{"compound": "reaction MoO2(acac)2* → MoO2(acac)* + acac* on Mo(111)", "system": "acac: acetylacetonate", "method": "harmonic transition-state theory on r²SCAN+rVV10//rev-vdW-DF2", "remark": "the same calculation in rev-vdW-DF2 missed its lab check on barriers; no saddle, as the path falls straight to the products", "decadic logarithm of the forward rate coefficient in s⁻¹ at 200 °C": 11.0, "decadic logarithm of the forward rate coefficient in s⁻¹ at 300 °C": 11.3, "decadic logarithm of the forward rate coefficient in s⁻¹ at 400 °C": 11.6, "log10 of the reverse rate coefficient in s⁻¹ per surface site at 300 °C, for unit coverages of the reacting species": -0.7, "log10 of the reaction probability per incident gas molecule at 300 °C": 0.0}
{"compound": "reaction Ru(CF3C(O)CC(CF3)O)(hfac)(CO)2* → Ru(hfac)(CO)2* + CF3C(O)CC(CF3)O* on Ru(0001)", "system": "hfac: hexafluoroacetylacetonate", "method": "harmonic transition-state theory on RPBE//rev-vdW-DF2", "remark": "close to its periodic image, so may depend on the cell's size", "decadic logarithm of the forward rate coefficient in s⁻¹ at 200 °C": 5.0, "decadic logarithm of the forward rate coefficient in s⁻¹ at 300 °C": 6.3, "decadic logarithm of the forward rate coefficient in s⁻¹ at 400 °C": 7.3, "log10 of the reverse rate coefficient in s⁻¹ per surface site at 300 °C, for unit coverages of the reacting species": -2.0}